compound; case; theory; min. d(B–Rh), adsorbate B to surface Rh [angstrom]; min. d(H–Rh), adsorbate H to surface Rh [angstrom]
B2H6 adsorbed on bare Rh(111); coverage 1.01 per nm², reacted: split into B2H5 (on Rh) and H (on Rh), 2 B-H bonds opened; r2SCAN+rVV10; 2.14; 1.67